First-principles data

Q: What does PBEsol ΔSCF on r2SCAN+rVV10 geometries give for a surface Y atom (bonded to 5 O, and to O of the adsorbate; 1.3 Å below the adsorbate-free surface's top heavy atom; one of 2 alike) beside the adsorbed product of the step O-H* + MoO2Cl2 → O-MoO2Cl* + HCl on hydroxylated bixbyite Y$_{2}$O$_{3}$(111) substrate with 3.1 × 10¹⁴ bridging OH groups/cm² (coverage 0.52 per nm²) (remark: its lab check passed, but had no case like this; its calibration, in a metal, may not carry over; the product may have lower forms; less sure for a transition metal in a compound)?
A: The Y 3d5/2 XPS binding energy referred to the vacuum level of the surface before adsorption and calibrated to a single measured peak is 160.03 eV.